Simulation summary

compound	space group	system	theory	remark	average in-plane normal stress (+ tensile, − compressive) [GPa]
C2 Ge4 Si5 Sn1	#6	(001) in-plane biaxial strain of -1.5%, no out-of-plane cell relaxation	GGA-PBEsol	-	-3.386
Ge3 N8 Si3	#174	(0001) plane strained biaxially by -2%	GGA-PBEsol	-	-9.543
Ca1 Cu1 P1	#194	(0001) plane strained biaxially by +0.5%	GGA-PBEsol	doubtful	1.393
Ca1 Cu5	#191	(11-20) in-plane biaxial strain of +1%, no out-of-plane cell relaxation	GGA-PBEsol	doubtful	2.452
O1 Zn1	#123	(001) in-plane biaxial strain of +2.4%, no out-of-plane cell relaxation	DFT-LDA	doubtful	12.74
Cu3 Se2 Te1	#156	(0001) in-plane biaxial strain of +3%, no out-of-plane cell relaxation	GGA-PBEsol	doubtful	4.187
Ba1 Cu1 O4 Pb1	#107	(100) plane strained biaxially by +0.75%	GGA-PBEsol	doubtful	1.211
Zn2HfSnO6	R3	-1% biaxial strain in the (0001) plane	GGA-PBEsol	doubtful	-3.298
Si2N2O	Cmc21	+3% biaxial strain in the (001) plane, other dimensions held	GGA-PBEsol	-	11.29
Ni1 P1 Ti4	#124	(100) plane strained biaxially by -0.75%	GGA-PBEsol	doubtful	-1.559
Ga1 In2 O6 Sc1	#146	(0001) plane strained biaxially by -2%	GGA-PBE	-	-6.854
BaPbSn2O6	Pmm2	+2% biaxial strain in the (100) plane	GGA-PBE	-	4.434